Calculated properties

With r2SCAN, we obtain for N solute atom at the [001] symmetric tilt Σ5 (210) grain boundary in face-centred cubic Ag (one impurity atom per 0.75 nm²) (remark: not checked against measurements) a free-surface segregation energy from an interstitial site in bulk Ag (negative if bound) (solute at its most stable site on either fracture surface) of -0.53 eV.